* cubic ordered CuBr0.25Cl0.75 (space group P-43m): DFT-PBEsol volume per atom 19.3 Å³/atom
* monoclinic ordered Sn0.5Ge0.25Si0.25O2 (space group P2), neutral Sn vacancy defect (Vac_Sn) (site 1 of 2), 48-atom supercell, referenced to the pure elements: DFT-PBEsol ΔE_f 11.30 eV
* monoclinic RhMnS4 (rhodium manganese sulfide) (space group P21/c): PET-OMat-S (machine-learned potential) (remark: without LO-TO splitting) maximum zone-center phonon frequency (no LO-TO splitting) 406 cm⁻¹
* monoclinic ordered Hf0.5Zr0.5O2 (100) (space group P21), 10.1-Å-thick slab: LAK ionisation energy 7.46 eV
* zinc-blende GaP (space group F-43m), neutral Ga-on-P antisite, 32-atom cell, Ga-rich: RPBE (remark: doubtful: it includes the strain energy of another functional's geometry) ΔE_f 2.22 eV
* tetragonal TaSiAs (100) (space group P4/nmm), 7.0-Å-thick slab: DFT-PBEsol E_vac − E_F 4.58 eV
* TaV3Zr4C4N4 (space group P3m1): DFT-r2SCAN average DOS within approximately ±0.4 eV of the Fermi level 0.426 states/eV per atom, spin polarization near the Fermi level 5.98 %, maximum site-projected spin moment 0.650 μ_B
* ZrSi7C8 (space group P3m1): DFT-PBE (remark: doubtful: the cell and its end members may not have kept one structure) mixing enthalpy with respect to P63mc SiC and P63mc ZrC 157.3 meV per atom